Computed values

[r²SCAN+rVV10] zinc-blende CdTe (space group F-43m), interstitial Pt: Bader charge of the Pt atom in charge state +1 = -0.48 e, Bader charge of the Pt atom in charge state 0 = -0.57 e